DFT results

| formula | space group | system | functional | remark | result |
|---|---|---|---|---|---|
| tetragonal ZrPd6Bi | P4/mmm | Pb_Bi defect, 1 in 4 | r2SCAN | - | density of states within about 0.4 eV of the Fermi level 0.364 states/eV per atom |
| Mg2Ru2P | P4/mbm | (100) surface, 6.0 Å film | r2SCAN | - | mean distance to the nearest neighbour 2.422 Å; distance between the film's outermost nuclei 4.997 Å; shortest distance between two atoms 2.188 Å |
| tetragonal Ti2Ga | I4/mmm | Zr_Ti defect, 1 in 18 | BEEF-vdW | - | density of states within about 0.4 eV of the Fermi level 0.857 states/eV per atom |
| perovskite RbUO3 | - | Cs_Rb defect, 1 in 7 | r2SCAN | - | net spin moment of the cell 7 μB; largest spin moment on one atom 0.892 μB |
| monoclinic Cd4HgS3Te2 | Cm | - | r2SCAN | - | calculated smallest direct gap 0.565 eV |
| (0 0 1)-oriented monoclinic NiWO4 surface | P21/c | 5.0 Å film | PBEsol | - | surface energy 0.95 J/m² |
| tetragonal FrLiMgTe2 | I-4m2 | - | BEEF-vdW | - | hole mass (harmonic mean over directions) 0.696 m_e |
| tetragonal EuAu2Ge2 | I4/mmm | V_Eu[0] defect, 25-atom cell | PBEsol | - | mean outward shift of the defect site's first shell of neighbours 0.006 Å; largest shift of a host atom 0.061 Å |
| melilite-type Ba2FeGe2O7 | - | Ga_Ge defect, 1 in 8 | r2SCAN | - | lattice constant a 8.447 Å; lattice constant c 5.532 Å; mean distance from the doped site to its 4 nearest neighbours 1.849 Å; change in volume per atom -0.594 % |
| tetragonal Zr2TiNbN4 | P4mm | C_N defect (next to 4 Nb, 1 Ti and 1 Zr), 1 in 16 | r2SCAN | doubtful | substitution energy 0.83 eV |
| rhombohedral Mn3Si2 | R-3m | - | LDA | - | density of states within about 0.4 eV of the Fermi level 1.175 states/eV per atom; spin polarisation near the Fermi level 34.17 %; largest spin moment on one atom 1.368 μB |
| tetragonal LaIr2GeP | P4/nmm | V_Ir[0] defect (5-fold site), 30-atom cell, from the pure elements | HSE06 | doubtful: it includes the strain energy of another functional's geometry | formation energy 1.53 eV |
| Hf2IrAl3 | R-3m | neutral Hf-on-Al antisite, 24-atom cell | LDA | - | density of states within about 0.4 eV of the Fermi level 0.716 states/eV per atom |
| Sc2AsSe | P63/mmc | - | PBEsol | - | density of states within about 0.4 eV of the Fermi level 0.416 states/eV per atom; shear modulus (Hill average) 59.30 GPa; Young's modulus (Hill average) 146.1 GPa; elastic constant C11 152.1 GPa; elastic constant C12 51.62 GPa; elastic constant C13 61.72 GPa |
| Ti6AlGaC | F-43m | - | rev-vdW-DF2 | - | calculated band gap 0.00 eV |
| triclinic VS2N3Cl2 | P-1 | - | r²SCAN+D3(BJ) | - | volume 18.1 Å³ per atom |